Calculated properties

compound	symmetry	system	expt.	method	result
CoMnB3	Cmcm, No. 63	(111) slab	-	r2SCAN	specific surface energy 2.02 J/m2
VMg7Ag24F48	P-1, No. 2	-	-	r2SCAN	ΔEf -2.01 eV per atom
Ga5RhU	P4/mmm, No. 123	-	-	r2SCAN	D_calc 9.05 g/cm3; energy relative to competing phases -35 meV per atom; atomisation energy per atom 4.13 eV per atom; D(EF) 0.38 per eV per atom
Sr3MoN4	Pbca	neutral N vacancy	-	r2SCAN	change in net magnetic moment per vacancy 1 μB
MoTaN	P4/nmm, No. 129	(001) slab	-	r2SCAN	specific surface energy 1.43 J/m2
PbRh31Mg32Si32	Cm, No. 8	-	-	r2SCAN	magnetization M 0.00 μ_B/atom
W8Sn7RhO32	C2, No. 5	-	-	r2SCAN	volume per atom 13.7 Å^3/atom
Ga2Li2TeS3	C2, No. 5	-	-	r²SCAN+rVV10	volume per atom 21.8 Å^3/atom
ZnTi4N2	Cmcm, No. 63	(130) slab	-	the study of adsorption in HSE06 (starting from r²SCAN's structures)	E_ads(Cl) from HSE06 -2.588 eV
Ag3MgCa2	P6_3/mmc, No. 194	-	-	r2SCAN	mean E_vac for a set of vacancies 0.87 eV
ScTaGe	I4/mmm	(001) surface	-	r2SCAN	work function 2.89 eV
Cu8MgMn7O16	P-1	-	-	r²SCAN+U	D_calc 5.32 g/cm3; energy relative to competing phases 8 meV per atom; D(EF) 0.18 per eV per atom
ReZnSr2O6	I4/m, No. 87	neutral oxygen-site vacancy, O-rich	-	r2SCAN	energy of formation 4.41 eV
Zr3O	P6_322, No. 182	(11-22) slab	-	r2SCAN	work function 3.24 eV
tetragonal calcium titanium oxide	-	-	CaTiO3 (orthorhombic perovskite, Pnma): smallest direct gap = 3.5 eV (Gamma-Gamma, approximate)	HSE06	computed direct gap Eg^dir 3.89 eV
ZnHgTe2	P-4m2, No. 115	-	-	PBEsol	mean specific surface energy of the Wulff polyhedron 0.243 J/m2; largest {hkl} Wulff area fraction 55 %; Wulff shape flatness 1.13; Wulff shape elongation 1; Wulff shape sphericity Ψ 0.93; formation energy at a particle size of 5 nm -0.201 eV per atom
M'-dysprosium tantalate	-	-	-	r2SCAN	D_calc 9.21 g/cm3; energy relative to competing phases -67 meV per atom
Hf8C5	R-3m, No. 166	-	-	r2SCAN	G-modulus 115 GPa; E-modulus 283 GPa
Ga2MgSc2	P4/mbm, No. 127	-	-	r2SCAN	incompressibility 76 GPa
Ca16CN8F7	P-1, No. 2	-	-	HSE06	ΔEf -1.75 eV per atom
AgCa2Si2	C2/m, No. 12	-	-	r2SCAN	specific surface energy of the easiest face in its most favourable termination 0.68 J/m2; work function Φ for the most stable facet and termination 2.73 eV
Cu3PSe2S2	Pmn2_1, No. 31	phosphorus-site silicon	-	the study of a defect (r²SCAN, against HSE06's band edges)	mid-gap defect formation energy in the most favourable chemical-potential limit -0.21 eV
CdSr4O5	R-3m, No. 166	-	-	r²SCAN+U, scaled to measurement	photoluminescence (PL) emission energy of divalent manganese from r2SCAN with a Hubbard U correction 1.86 eV
BiSrLi	Pnma, No. 62	-	-	the study of doping limits (r²SCAN, against HSE06's band edges)	n-type doping limit below the CBM -0.25 eV; p-type pinning energy relative to the VBM -0.93 eV